First-principles data

C$_5$H$_{12}$N$_2$S in P2$_1$/c; r2SCAN+D3(BJ); effective mass of electrons: 3.07 m0
Fe$_2$Ir$_4$Au$_3$ in C2/m; PBEsol; DOS within ~0.2 eV of E$_F$: 1.111 states/eV per atom; spin polarization near the Fermi level: 15.68 %; largest local magnetic moment (spin contribution): 2.878 μB